Relaxed structures from a DFT study of N2O adsorbed on GaN(0001), with NH2 on three in four of the top Ga atoms and NH3 on the rest

They can include metastable forms and reference structures, such as a clean host or a free molecule. Learned potentials proposed many of the starting structures, and made any amorphous part.

A slab (Ga48H36N62O), relaxed in r2SCAN+rVV10 with the first 57 atoms held:
147
Lattice="11.0056 0 0 -5.5028 9.5311 0 0 0 29" pbc="T T F"
H 1.828 0.011 5
H -0.904 1.588 5
H 1.828 3.165 5
H 7.331 3.188 5
H 4.598 4.766 5
H 7.33 6.342 5
H 1.827 6.365 5
H -0.904 7.942 5
H 1.828 9.52 5
N 7.339 0.003 6.02
N 4.586 1.588 5.954
N 10.085 1.588 6.02
N 1.836 3.18 6.02
N 7.339 3.174 6.02
N -0.917 4.766 5.954
N 4.582 4.766 6.02
N -3.667 6.357 6.02
N 1.836 6.351 6.02
N -0.921 7.942 6.02
N 4.586 7.943 5.954
N -3.667 9.528 6.02
Ga 3.708 0.068 6.603
Ga 0.917 1.588 6.64
Ga 6.341 1.589 6.604
Ga 3.708 3.109 6.603
Ga -1.795 3.245 6.604
Ga 0.839 4.766 6.603
Ga 6.42 4.766 6.64
Ga -1.795 6.286 6.603
Ga 3.708 6.422 6.603
Ga 0.917 7.943 6.64
Ga 6.342 7.943 6.603
Ga 3.708 9.463 6.604
N 3.668 0 8.56
N 9.171 0 8.56
N 0.917 1.589 8.56
N 6.42 1.589 8.56
N -1.834 3.177 8.56
N 3.668 3.177 8.56
N 0.917 4.766 8.56
N 6.42 4.766 8.56
N -1.834 6.354 8.56
N 3.668 6.354 8.56
N -4.586 7.943 8.56
N 0.917 7.943 8.56
Ga 1.834 0 9.198
Ga 7.337 0 9.198
Ga -0.917 1.589 9.198
Ga 4.586 1.589 9.198
Ga 1.834 3.177 9.198
Ga 7.337 3.177 9.198
Ga -0.917 4.766 9.198
Ga 4.586 4.766 9.198
Ga -3.668 6.354 9.198
Ga 1.834 6.354 9.198
Ga -0.917 7.943 9.198
Ga 4.586 7.943 9.198
N 1.835 0.003 11.144
N -0.912 1.585 11.138
N 4.586 1.587 11.146
N 1.83 3.172 11.137
N 7.337 3.183 11.137
N -0.919 4.766 11.146
N 4.592 4.765 11.136
N 1.832 6.36 11.137
N 7.334 6.354 11.144
N -0.915 7.94 11.144
N 4.587 7.944 11.146
N 1.829 9.528 11.137
Ga 9.164 0.004 11.782
Ga 0.917 1.588 11.804
Ga 6.427 1.592 11.781
Ga 3.665 3.182 11.777
Ga 9.172 3.169 11.78
Ga 0.923 4.767 11.777
Ga 6.421 4.766 11.803
Ga 3.667 6.349 11.778
Ga -1.839 6.356 11.79
Ga -4.582 7.947 11.791
Ga 0.917 7.944 11.804
Ga -1.833 9.525 11.791
N 9.156 0.005 13.724
N 0.917 1.587 13.744
N 6.432 1.599 13.722
N 3.662 3.185 13.716
N 9.176 3.161 13.722
N 0.927 4.767 13.715
N 6.422 4.766 13.742
N -1.844 6.35 13.743
N 3.665 6.345 13.716
N 0.915 7.944 13.743
N -4.585 7.954 13.745
N -1.826 9.523 13.744
Ga 4.592 1.601 14.284
Ga -0.908 4.754 14.285
Ga 4.571 7.941 14.288
Ga 1.844 0.014 14.405
Ga 7.323 0.002 14.4
Ga 10.093 1.575 14.399
Ga 1.832 3.179 14.394
Ga 7.349 3.186 14.393
Ga 4.586 4.761 14.393
Ga 1.837 6.355 14.393
Ga 7.321 6.356 14.402
Ga -0.91 7.927 14.405
N 7.172 0.075 16.312
N 1.979 0.165 16.308
N 10.098 1.422 16.313
N 4.635 1.686 16.272
N 1.733 3.199 16.307
N 7.462 3.283 16.31
N -0.857 4.665 16.277
N 4.627 4.684 16.31
N 1.901 6.431 16.306
N 7.117 6.402 16.3
N -0.856 7.726 16.306
N 4.458 7.948 16.279
H 4.684 2.683 16.547
H -0.011 4.122 16.541
H 3.565 7.484 16.54
H 5.473 1.171 16.592
H 3.775 1.275 16.643
H 1.842 2.222 16.59
H 6.636 3.783 16.63
H -1.723 4.198 16.592
H 5.41 5.294 16.567
H -0.783 5.616 16.647
H 1.001 6.827 16.588
H 4.479 8.935 16.588
H 8.027 0.457 16.71
H -0.077 1.879 16.681
H 9.338 1.975 16.7
H 7.338 2.354 16.706
H 2.555 3.647 16.702
H 3.821 5.169 16.696
H 1.874 5.495 16.699
H -3.675 7.301 16.714
H 5.243 7.416 16.662
H -1.755 7.474 16.698
H 1.643 8.661 16.683
H -2.868 9.041 16.714
H 1.108 0.1 16.823
H 7.602 5.687 16.831
H -0.492 8.515 16.83
O 5.544 2.868 19.108
N 5.877 3.994 19.212
N 6.197 5.069 19.31

A slab (Ga48H36N62O), relaxed in r2SCAN+rVV10 with the first 57 atoms held:
147
Lattice="11.0056 0 0 -5.5028 9.5311 0 0 0 29" pbc="T T F"
H 1.828 0.011 5
H -0.904 1.588 5
H 1.828 3.165 5
H 7.331 3.188 5
H 4.598 4.766 5
H 7.33 6.342 5
H 1.827 6.365 5
H -0.904 7.942 5
H 1.828 9.52 5
N 7.339 0.003 6.02
N 4.586 1.588 5.954
N 10.085 1.588 6.02
N 1.836 3.18 6.02
N 7.339 3.174 6.02
N -0.917 4.766 5.954
N 4.582 4.766 6.02
N -3.667 6.357 6.02
N 1.836 6.351 6.02
N -0.921 7.942 6.02
N 4.586 7.943 5.954
N -3.667 9.528 6.02
Ga 3.708 0.068 6.603
Ga 0.917 1.588 6.64
Ga 6.341 1.589 6.604
Ga 3.708 3.109 6.603
Ga -1.795 3.245 6.604
Ga 0.839 4.766 6.603
Ga 6.42 4.766 6.64
Ga -1.795 6.286 6.603
Ga 3.708 6.422 6.603
Ga 0.917 7.943 6.64
Ga 6.342 7.943 6.603
Ga 3.708 9.463 6.604
N 3.668 0 8.56
N 9.171 0 8.56
N 0.917 1.589 8.56
N 6.42 1.589 8.56
N -1.834 3.177 8.56
N 3.668 3.177 8.56
N 0.917 4.766 8.56
N 6.42 4.766 8.56
N -1.834 6.354 8.56
N 3.668 6.354 8.56
N -4.586 7.943 8.56
N 0.917 7.943 8.56
Ga 1.834 0 9.198
Ga 7.337 0 9.198
Ga -0.917 1.589 9.198
Ga 4.586 1.589 9.198
Ga 1.834 3.177 9.198
Ga 7.337 3.177 9.198
Ga -0.917 4.766 9.198
Ga 4.586 4.766 9.198
Ga -3.668 6.354 9.198
Ga 1.834 6.354 9.198
Ga -0.917 7.943 9.198
Ga 4.586 7.943 9.198
N 1.835 0.003 11.144
N -0.912 1.586 11.138
N 4.586 1.587 11.146
N 1.83 3.172 11.136
N 7.337 3.183 11.137
N -0.919 4.766 11.146
N 4.592 4.765 11.136
N 1.832 6.36 11.136
N 7.334 6.354 11.144
N -0.915 7.939 11.144
N 4.587 7.944 11.146
N 1.829 9.528 11.137
Ga 9.164 0.004 11.782
Ga 0.916 1.587 11.804
Ga 6.428 1.593 11.781
Ga 3.664 3.183 11.775
Ga 9.172 3.169 11.782
Ga 0.923 4.767 11.778
Ga 6.421 4.766 11.803
Ga 3.666 6.349 11.777
Ga -1.84 6.356 11.792
Ga -4.581 7.947 11.792
Ga 0.916 7.944 11.803
Ga -1.833 9.525 11.79
N 9.156 0.005 13.724
N 0.917 1.586 13.744
N 6.432 1.601 13.722
N 3.661 3.186 13.712
N 9.175 3.161 13.723
N 0.927 4.768 13.715
N 6.422 4.767 13.742
N -1.845 6.349 13.745
N 3.665 6.345 13.715
N 0.915 7.944 13.743
N -4.584 7.955 13.745
N -1.825 9.524 13.744
Ga 4.59 1.603 14.279
Ga -0.908 4.753 14.287
Ga 4.571 7.941 14.285
Ga 1.845 0.014 14.406
Ga 7.322 0.003 14.396
Ga 10.093 1.576 14.401
Ga 1.832 3.179 14.393
Ga 7.346 3.189 14.398
Ga 4.585 4.762 14.392
Ga 1.837 6.356 14.394
Ga 7.32 6.356 14.405
Ga -0.91 7.927 14.406
N 7.185 0.073 16.314
N 1.993 0.164 16.308
N 10.107 1.412 16.314
N 4.656 1.697 16.269
N 1.736 3.193 16.305
N 7.485 3.287 16.309
N -0.851 4.66 16.278
N 4.624 4.663 16.305
N 1.902 6.435 16.307
N 7.116 6.405 16.308
N -0.853 7.723 16.305
N 4.467 7.937 16.277
H 4.704 2.703 16.529
H -0.006 4.115 16.54
H 3.573 7.476 16.539
H 5.504 1.18 16.558
H 1.851 2.215 16.584
H -1.719 4.194 16.59
H 5.413 5.25 16.586
H 0.998 6.824 16.586
H 5.254 7.397 16.646
H 4.495 8.922 16.59
H 8.056 0.438 16.691
H 3.807 1.279 16.656
H -0.059 1.853 16.679
H 9.36 1.972 16.716
H 7.409 2.357 16.713
H 2.556 3.644 16.701
H 6.673 3.769 16.683
H 3.823 5.147 16.703
H 1.884 5.5 16.703
H -0.775 5.61 16.65
H -3.653 7.306 16.706
H -1.747 7.46 16.7
H 1.655 8.651 16.668
H -2.834 9.052 16.704
H 1.131 0.08 16.835
H 7.612 5.689 16.827
H -0.493 8.503 16.842
O 5.242 0.067 19.063
N 6.141 0.818 19.212
N 6.996 1.536 19.352

A slab (Ga48H36N62O), relaxed in r2SCAN+rVV10 with the first 57 atoms held:
147
Lattice="11.0056 0 0 -5.5028 9.5311 0 0 0 29" pbc="T T F"
H 1.828 0.011 5
H -0.904 1.588 5
H 1.828 3.165 5
H 7.331 3.188 5
H 4.598 4.766 5
H 7.33 6.342 5
H 1.827 6.365 5
H -0.904 7.942 5
H 1.828 9.52 5
N 7.339 0.003 6.02
N 4.586 1.588 5.954
N 10.085 1.588 6.02
N 1.836 3.18 6.02
N 7.339 3.174 6.02
N -0.917 4.766 5.954
N 4.582 4.766 6.02
N -3.667 6.357 6.02
N 1.836 6.351 6.02
N -0.921 7.942 6.02
N 4.586 7.943 5.954
N -3.667 9.528 6.02
Ga 3.708 0.068 6.603
Ga 0.917 1.588 6.64
Ga 6.341 1.589 6.604
Ga 3.708 3.109 6.603
Ga -1.795 3.245 6.604
Ga 0.839 4.766 6.603
Ga 6.42 4.766 6.64
Ga -1.795 6.286 6.603
Ga 3.708 6.422 6.603
Ga 0.917 7.943 6.64
Ga 6.342 7.943 6.603
Ga 3.708 9.463 6.604
N 3.668 0 8.56
N 9.171 0 8.56
N 0.917 1.589 8.56
N 6.42 1.589 8.56
N -1.834 3.177 8.56
N 3.668 3.177 8.56
N 0.917 4.766 8.56
N 6.42 4.766 8.56
N -1.834 6.354 8.56
N 3.668 6.354 8.56
N -4.586 7.943 8.56
N 0.917 7.943 8.56
Ga 1.834 0 9.198
Ga 7.337 0 9.198
Ga -0.917 1.589 9.198
Ga 4.586 1.589 9.198
Ga 1.834 3.177 9.198
Ga 7.337 3.177 9.198
Ga -0.917 4.766 9.198
Ga 4.586 4.766 9.198
Ga -3.668 6.354 9.198
Ga 1.834 6.354 9.198
Ga -0.917 7.943 9.198
Ga 4.586 7.943 9.198
N 1.836 0.004 11.144
N -0.912 1.586 11.137
N 4.586 1.587 11.146
N 1.83 3.172 11.136
N 7.337 3.183 11.138
N -0.919 4.766 11.146
N 4.592 4.764 11.136
N 1.831 6.36 11.136
N 7.334 6.354 11.144
N -0.915 7.94 11.144
N 4.587 7.944 11.146
N 1.829 9.529 11.137
Ga 9.164 0.005 11.78
Ga 0.917 1.588 11.803
Ga 6.427 1.593 11.782
Ga 3.665 3.182 11.777
Ga 9.171 3.169 11.782
Ga 0.923 4.767 11.777
Ga 6.421 4.766 11.804
Ga 3.666 6.348 11.775
Ga -1.84 6.356 11.792
Ga -4.581 7.947 11.791
Ga 0.916 7.944 11.803
Ga -1.833 9.526 11.792
N 9.155 0.004 13.722
N 0.917 1.587 13.743
N 6.432 1.601 13.723
N 3.662 3.185 13.715
N 9.175 3.161 13.724
N 0.927 4.768 13.715
N 6.422 4.767 13.744
N 3.664 6.344 13.713
N -1.845 6.35 13.745
N 0.915 7.944 13.742
N -4.583 7.955 13.744
N -1.825 9.524 13.746
Ga 4.592 1.603 14.287
Ga -0.909 4.754 14.285
Ga 4.571 7.939 14.279
Ga 1.845 0.015 14.406
Ga 7.322 0.003 14.398
Ga 10.093 1.574 14.396
Ga 1.831 3.18 14.394
Ga 7.346 3.188 14.401
Ga 4.585 4.762 14.393
Ga 1.838 6.356 14.392
Ga 7.32 6.357 14.406
Ga -0.91 7.927 14.405
N 7.168 0.073 16.309
N 1.992 0.167 16.305
N 10.1 1.422 16.314
N 4.644 1.7 16.278
N 1.73 3.195 16.307
N 7.482 3.283 16.314
N -0.853 4.666 16.277
N 4.62 4.673 16.305
N 1.904 6.438 16.305
N 7.117 6.411 16.308
N -0.851 7.726 16.308
N 4.456 7.95 16.27
H 4.694 2.704 16.539
H -0.006 4.123 16.539
H 3.562 7.488 16.529
H 5.482 1.181 16.59
H 1.846 2.217 16.586
H -1.72 4.199 16.59
H 5.41 5.261 16.584
H -0.779 5.618 16.646
H 1.001 6.829 16.586
H 4.48 8.942 16.559
H 8.01 0.473 16.713
H 3.784 1.291 16.651
H -0.066 1.874 16.668
H 9.349 1.996 16.69
H 7.37 2.356 16.718
H 2.549 3.647 16.703
H 6.679 3.79 16.679
H 3.82 5.158 16.7
H 1.885 5.503 16.703
H -3.67 7.317 16.704
H 5.243 7.423 16.656
H -1.749 7.481 16.706
H 1.654 8.659 16.683
H -2.835 9.056 16.7
H 1.136 0.086 16.843
H 7.619 5.706 16.835
H -0.478 8.514 16.826
O 5.566 9.315 19.072
N 9.969 0.19 19.213
N 8.921 0.576 19.346

A slab (Ga48H36N62O), relaxed in r2SCAN+rVV10 with the first 57 atoms held:
147
Lattice="11.0056 0 0 -5.5028 9.5311 0 0 0 29" pbc="T T F"
H 1.828 0.011 5
H -0.904 1.588 5
H 1.828 3.165 5
H 7.331 3.188 5
H 4.598 4.766 5
H 7.33 6.342 5
H 1.827 6.365 5
H -0.904 7.942 5
H 1.828 9.52 5
N 7.339 0.003 6.02
N 4.586 1.588 5.954
N 10.085 1.588 6.02
N 1.836 3.18 6.02
N 7.339 3.174 6.02
N -0.917 4.766 5.954
N 4.582 4.766 6.02
N -3.667 6.357 6.02
N 1.836 6.351 6.02
N -0.921 7.942 6.02
N 4.586 7.943 5.954
N -3.667 9.528 6.02
Ga 3.708 0.068 6.603
Ga 0.917 1.588 6.64
Ga 6.341 1.589 6.604
Ga 3.708 3.109 6.603
Ga -1.795 3.245 6.604
Ga 0.839 4.766 6.603
Ga 6.42 4.766 6.64
Ga -1.795 6.286 6.603
Ga 3.708 6.422 6.603
Ga 0.917 7.943 6.64
Ga 6.342 7.943 6.603
Ga 3.708 9.463 6.604
N 3.668 0 8.56
N 9.171 0 8.56
N 0.917 1.589 8.56
N 6.42 1.589 8.56
N -1.834 3.177 8.56
N 3.668 3.177 8.56
N 0.917 4.766 8.56
N 6.42 4.766 8.56
N -1.834 6.354 8.56
N 3.668 6.354 8.56
N -4.586 7.943 8.56
N 0.917 7.943 8.56
Ga 1.834 0 9.198
Ga 7.337 0 9.198
Ga -0.917 1.589 9.198
Ga 4.586 1.589 9.198
Ga 1.834 3.177 9.198
Ga 7.337 3.177 9.198
Ga -0.917 4.766 9.198
Ga 4.586 4.766 9.198
Ga -3.668 6.354 9.198
Ga 1.834 6.354 9.198
Ga -0.917 7.943 9.198
Ga 4.586 7.943 9.198
N 1.836 0.003 11.144
N -0.912 1.585 11.137
N 4.586 1.587 11.146
N 1.831 3.172 11.136
N 7.337 3.183 11.137
N -0.919 4.766 11.146
N 4.592 4.765 11.136
N 1.832 6.361 11.136
N 7.333 6.354 11.144
N -0.915 7.94 11.144
N 4.587 7.944 11.146
N 1.829 9.528 11.138
Ga 9.164 0.004 11.782
Ga 0.917 1.587 11.803
Ga 6.427 1.593 11.782
Ga 3.665 3.182 11.777
Ga 9.172 3.168 11.78
Ga 0.924 4.767 11.775
Ga 6.421 4.766 11.803
Ga 3.667 6.349 11.777
Ga -1.84 6.357 11.79
Ga -4.582 7.947 11.792
Ga 0.916 7.944 11.804
Ga -1.833 9.526 11.792
N 9.156 0.005 13.723
N 0.918 1.587 13.742
N 6.432 1.6 13.723
N 3.662 3.185 13.715
N 9.176 3.161 13.722
N 0.929 4.768 13.713
N 6.422 4.767 13.742
N 3.665 6.345 13.715
N -1.845 6.351 13.744
N 0.915 7.944 13.744
N -4.584 7.955 13.745
N -1.825 9.524 13.745
Ga 4.592 1.602 14.285
Ga -0.906 4.755 14.279
Ga 4.571 7.941 14.287
Ga 1.845 0.015 14.405
Ga 7.323 0.003 14.401
Ga 10.094 1.575 14.399
Ga 1.832 3.179 14.392
Ga 7.348 3.189 14.395
Ga 4.585 4.762 14.393
Ga 1.838 6.356 14.393
Ga 7.32 6.356 14.405
Ga -0.91 7.927 14.407
N 7.173 0.072 16.314
N 1.989 0.166 16.308
N 10.112 1.406 16.31
N 4.641 1.694 16.277
N 1.728 3.195 16.305
N 7.473 3.276 16.312
N -0.857 4.652 16.269
N 4.623 4.667 16.306
N 1.899 6.431 16.305
N 7.115 6.405 16.305
N -0.855 7.724 16.308
N 4.461 7.939 16.277
H 4.687 2.697 16.54
H -0.011 4.108 16.529
H 3.567 7.48 16.539
H 5.48 1.176 16.59
H 3.78 1.281 16.646
H 1.842 2.218 16.585
H -1.728 4.178 16.56
H 5.411 5.258 16.585
H 0.995 6.821 16.585
H 4.492 8.925 16.589
H 8.028 0.444 16.719
H -0.069 1.87 16.681
H 9.345 1.932 16.72
H 7.362 2.34 16.694
H 2.546 3.647 16.703
H 6.655 3.769 16.662
H 3.822 5.149 16.703
H 1.879 5.495 16.7
H -0.793 5.598 16.654
H -3.669 7.309 16.705
H 5.246 7.399 16.651
H -1.748 7.462 16.707
H 1.638 8.655 16.678
H -2.853 9.04 16.705
H 1.121 0.094 16.826
H 7.612 5.701 16.838
H -0.491 8.51 16.834
O 8.648 2.57 19.248
N 8.53 3.742 19.222
N -2.585 4.863 19.194
